Computed values

C$_6$H$_8$O$_2$N$_3$Cl [P2$_1$/c] by r2SCAN+D4 => density 1.62 g/cm^3, energy above the convex hull of competing phases 411 meV atom⁻¹
AgIn$_2$SbTe$_2$ [I$\bar{4}$m2] by r2SCAN+rVV10 => compression modulus 45 GPa
Ba$_2$OTe [P4/nmm] by derived from diffusion Monte Carlo on cohesion (with LDA's fixed nodes) and from the RPA on formation and cohesion (on r2SCAN's orbitals) => RPA underbinding in the cohesive energy 0.12 eV/atom
Rb2LiSbCl6 [Fm-3m], gap: G0W0, wavelength: 589, thickness: 500 by G0W0@r2SCAN => calculated G₀W₀ quasiparticle gap to which the spectrum is aligned 5.04 eV